First-principles data

* nickel gallium germanide Ni4Ga2Ge5 (R-3m, #166): DFT (r2SCAN) energy relative to competing phases 81 meV per atom, cohesion energy 4.13 eV per atom, density of states at the Fermi level 0.36 per eV per atom
* Sr4Bi2ScAlO12 (P-1, #2): r2SCAN+rVV10 volume 13.1 Å³/atom
* HgCd2 intermetallic (P-3m1, #164), (11-22) surface: r2SCAN+rVV10 (remark: perhaps lowered by a distortion) E_surf 0.63 J m-2
* CdSiN2 (Pna21, #33), start: HSE06: G0W0@HSE06 (with r2SCAN's spin-orbit coupling added) spin-orbit-corrected minimum direct gap from HSE06-based G₀W₀ 3.97 eV, minimum direct gap minus fundamental gap (G0W0 on HSE06, with spin-orbit coupling) 0.56 eV